At the PET-MAD-S 1.6 (machine-learned potential) level, TiRu8 (I4/mmm) shows a lowest optical phonon at the zone centre (negative if imaginary) of 124.5 cm⁻¹.

At the MACE-MPA-0 (machine-learned potential) level, Co3PtNi4 (P4/mmm) shows a lowest optical phonon at the zone centre (negative if imaginary) of 68.70 cm⁻¹.

At the r2SCAN level, Ga8Te3Se (Amm2) shows a lowest optical phonon at the zone centre (negative if imaginary) of -74.25 cm⁻¹.

At the MACE-MPA-0 (machine-learned potential) level, Cu10AlSn (P-62m) shows a lowest optical phonon at the zone centre (negative if imaginary) of 67.83 cm⁻¹.

At the MACE-MPA-0 (machine-learned potential) level, Co6Pd2Sn3Sb (Pmm2) shows a lowest optical phonon at the zone centre (negative if imaginary) of 38.82 cm⁻¹.

According to PBEsol, Hf5Ir (C2/m) has a lowest optical phonon at the zone centre (negative if imaginary) of 59.16 cm⁻¹.

According to PET-MAD-S 1.6 (machine-learned potential), KBaHgBi (F-43m) has a lowest optical phonon at the zone centre (negative if imaginary) of 33.46 cm⁻¹.

At the PBEsol level, Sn2PbCdS4 (Cmmm) shows a lowest optical phonon at the zone centre (negative if imaginary) of 38.16 cm⁻¹.

According to MACE-MPA-0 (machine-learned potential), La4Co2Cu (R-3m) has a lowest optical phonon at the zone centre (negative if imaginary) of 28.88 cm⁻¹.

At the HSE06 level, BaPbIrGe2 (I4mm) shows a lowest optical phonon at the zone centre (negative if imaginary) of 62.94 cm⁻¹.

At the PET-MAD-S 1.6+D3(BJ) (machine-learned potential) level, Cs3MoO3H3 (R3) shows a lowest optical phonon at the zone centre (negative if imaginary) of 59.80 cm⁻¹.

At the PBEsol level, K4ThS4 (C2/m) shows a lowest optical phonon at the zone centre (negative if imaginary) of 73.95 cm⁻¹, a mean electronic relative permittivity of 3.716 and a long-wavelength refractive index (mean over directions) of 1.928.

According to PET-OMat-S (machine-learned potential), V2W4C3N3 (P3m1) has a lowest optical phonon at the zone centre (negative if imaginary) of 68.12 cm⁻¹.

At the PBEsol level, KAuSe2O8 (P-1) shows a lowest optical phonon at the zone centre (negative if imaginary) of 54.90 cm⁻¹, a mean electronic relative permittivity of 3.052, an onset of strong absorption (10 per μm) of 2.637 eV, a reflectance at 589 nm of 14.35 %, a refractive index at 589 nm of 2.219 and an extinction coefficient at 589 nm of 0.003.

At the PET-OMat-S (machine-learned potential) level, MnFe2Si3 (Cmmm) shows a lowest optical phonon at the zone centre (negative if imaginary) of 177.8 cm⁻¹.

At the PET-MAD-S 1.6 (machine-learned potential) level, LaPdAs (P-6m2) shows a lowest optical phonon at the zone centre (negative if imaginary) of 66.93 cm⁻¹.

According to PET-OMat-S (machine-learned potential), Rh7Tl (Fm-3m) has a lowest optical phonon at the zone centre (negative if imaginary) of 75.64 cm⁻¹.

At the SG4 level, Cs3K3P2 (R-3m) shows a lowest optical phonon at the zone centre (negative if imaginary) of -64.31 cm⁻¹.

At the SevenNet-0 (machine-learned potential) level, La3Pd4Ag4 (Immm) shows a lowest optical phonon at the zone centre (negative if imaginary) of 32.32 cm⁻¹.

According to HSE06, Nb2Ti3V4 (P-3m1) has a lowest optical phonon at the zone centre (negative if imaginary) of 111.6 cm⁻¹.

At the SevenNet-l3i5+D3(BJ) (machine-learned potential) level, Si20H46N2O2Zn2 (P-1) (remark: doubtful: it relaxed to a cell whose proportions differ from the given one's by over 8%) shows a lowest optical phonon at the zone centre (negative if imaginary) of 35.91 cm⁻¹.

According to r2SCAN, Co3Rh5 (P4/mmm) (remark: doubtful) has a lowest optical phonon at the zone centre (negative if imaginary) of 76.95 cm⁻¹.

At the PET-MAD-S 1.6 (machine-learned potential) level, SbAl4N2As3 (I-4m2) shows a lowest optical phonon at the zone centre (negative if imaginary) of -34.46 cm⁻¹.

According to PET-OMat-S (machine-learned potential), CoAg3Cu4 (Pmm2) has a lowest optical phonon at the zone centre (negative if imaginary) of 81.83 cm⁻¹.

According to GFN1-xTB (tight binding), NbW3S7Te (P3m1) has a lowest optical phonon at the zone centre (negative if imaginary) of 10.55 cm⁻¹.

At the MACE-MPA-0 (machine-learned potential) level, HfZr2MoN4 (C2) shows a lowest optical phonon at the zone centre (negative if imaginary) of -77.13 cm⁻¹.

According to PBEsol, BaCuPS4 (I-4) has a lowest optical phonon at the zone centre (negative if imaginary) of 41.06 cm⁻¹.

At the PET-OMAD-S (machine-learned potential) level, Ti6ScInN2 (P4/mmm) shows a lowest optical phonon at the zone centre (negative if imaginary) of 134.8 cm⁻¹.

According to PET-MAD-S 1.6 (machine-learned potential), Si5C3Ge2 (P3m1) has a lowest optical phonon at the zone centre (negative if imaginary) of 73.48 cm⁻¹.

At the MACE-MPA-0 (machine-learned potential) level, Al4SnSb2Se (I-42m) shows a lowest optical phonon at the zone centre (negative if imaginary) of 67.21 cm⁻¹.

At the PET-OMat-S (machine-learned potential) level, LaPd3Ge (Imma) shows a lowest optical phonon at the zone centre (negative if imaginary) of 34.73 cm⁻¹.

At the PBEsol level, Si3Bi4 (P-43m) shows a lowest optical phonon at the zone centre (negative if imaginary) of 36.85 cm⁻¹.